First-principles data

Within r2SCAN on r2SCAN+rVV10 geometries, a C atom (bonded to 3 F and C; C-F 1.33 to 1.37 Å, C-C 1.53 Å) of intact adsorbed hexafluoroacetylacetone (enol) on OH-terminated m-HfO₂(001) (7.6 bridging OH nm⁻²) (coverage 0.95 per nm²) (remark: at best metastable, as a reacted form is lower) is found to have a Bader effective charge of carbon in the ground state of 1.80 e, a net Bader charge of the core-ionized carbon atom, core-hole charge included of 0.87 e and a screening electrons gained by the adsorbate with the core hole (Bader count, which overstates charge transfer) of 0.15.